DFT results

formula & symmetry & method & remark & result \\
\hline
ScCrC2 & Pmmn & DFT-r2SCAN & - & width of the hyperbolic range of photon energy 0.00 eV; chroma C* 8; lightness L* 70; redness a* 7; yellowness b* -3.1; least plasma energy over polarisations 1.91 eV \\
Nd₂HgO₄ & C2/m, monoclinic & r2SCAN+rVV10 & - & energy of formation -2.8 eV/atom \\
LaPd₅ & P6/mmm, hexagonal & linear response in PBEsol & - & electron-phonon coupling λ 0.58 \\
(310) Fe₄Ge surface & I4/m, tetragonal & DFT-r2SCAN & - & surface energy 2.0 J/m2 \\
BaMg₂UN₄ & Fmm2, orthorhombic & DFT-r2SCAN & - & energy of formation -1.0 eV/atom \\
Ho₃GaTe₂ & Immm, orthorhombic & r2SCAN+rVV10 & without scattering by electrons; metallic, and in good metals electrons carry most of the heat; the lattice part leaves out scattering by electrons, so may be too high & lattice thermal conductivity along a at 300 K by the Boltzmann equation in r2SCAN 11.89 W/(m K); lattice thermal conductivity along b at 300 K by the Boltzmann equation in r2SCAN 13.12 W/(m K); lattice thermal conductivity along c at 300 K by the Boltzmann equation in r2SCAN 10.59 W/(m K); mean lattice thermal conductivity with one isotope of each element at 300 K by the Boltzmann equation in r2SCAN 11.99 W/(m K); lattice thermal conductivity in its best direction at 300 K by the Boltzmann equation in r2SCAN 13.12 W/(m K) \\
PbB₂Se₄ & I422, tetragonal & a calculation of effective masses (r2SCAN on HSE06's structure, without spin-orbit coupling) & - & distance from the electrons' edge to the other spin's 0.00 eV; electrons' distance to the next band at their edge 0.55 eV; holes' least distance to the next band, among the states near their edge 0.29 eV; hole mass in the lightest direction 0.45 mₑ; hole mass in the heaviest direction 0.76 mₑ; distance from the holes' edge to the other spin's 0.00 eV \\
TlTiSbO₆ & P312, trigonal & DFT-r2SCAN & - & energy of formation -1.9 eV/atom \\